Calculated properties

crystal  case  method  remark  result
Nb_6 supported on bare W2N(001) with the tetragonal β-Mo2N structure  most stable isomer lying flat on the surface  PBEsol  the surface is metastable, as it has a lower form  minimum Nb-Nb interatomic distance in the cluster 2.58 Å; shortest distance to a surface N atom 2.02 Å; total Bader charge of the cluster 2.13 e; net spin magnetisation of the cluster by Hirshfeld partitioning 0.0 μ_B; E_adh, frozen free-cluster reference (positive = bound) 25.44 eV
6-atom Nb cluster on Ru(0001) covered by a full monolayer of H in fcc hollow sites  most stable isomer lying flat on the surface  r2SCAN+rVV10  -  minimum Nb-Nb interatomic distance in the cluster 2.65 Å; shortest distance to a surface H atom 1.95 Å; total Bader charge of the cluster 4.03 e; net spin magnetisation of the cluster by Hirshfeld partitioning 0.7 μ_B; E_adh, frozen free-cluster reference (positive = bound) 17.67 eV
a 6-atom Nb cluster on Ti(0001)  lowest heaped or upright form  PBEsol  the program warned about an electronic state; the slab's magnetism may be an artefact  minimum Nb-Nb interatomic distance in the cluster 2.58 Å; shortest distance to a surface Ti atom 2.46 Å; net spin magnetisation of the cluster by Hirshfeld partitioning 0.0 μ_B; E_adh, frozen free-cluster reference (positive = bound) 19.39 eV
clean ZrN(100) surface with an adsorbed Nb_2 cluster  most stable isomer lying flat on the surface  r2SCAN+rVV10  -  minimum Nb-Nb interatomic distance in the cluster 2.32 Å; shortest distance to a surface N atom 2.09 Å; total Bader charge of the cluster -0.16 e; net spin magnetisation of the cluster by Hirshfeld partitioning 0.4 μ_B; E_adh, frozen free-cluster reference (positive = bound) 6.58 eV
adsorbed Nb cluster of size n = 6 on an isolated MoS2 monolayer with a 1/16 fraction of S vacancies in its top S plane  most stable isomer lying flat on the surface  r2SCAN+rVV10  the flat form isn't level  minimum Nb-Nb interatomic distance in the cluster 2.51 Å; shortest distance to a surface S atom 2.33 Å; total Bader charge of the cluster 3.67 e; net spin magnetisation of the cluster by Hirshfeld partitioning 1.1 μ_B; E_adh, frozen free-cluster reference (positive = bound) 12.42 eV
2-atom Nb cluster on TiN(111) terminated by a complete O layer at the positions of the next N layer  most stable isomer not lying flat on the surface  r2SCAN+rVV10  the program warned about an electronic state; an idealized termination  minimum Nb-Nb interatomic distance in the cluster 2.25 Å; shortest distance to a surface O atom 2.07 Å; total Bader charge of the cluster 1.39 e; net spin magnetisation of the cluster by Hirshfeld partitioning 2.4 μ_B; E_adh, frozen free-cluster reference (positive = bound) 3.70 eV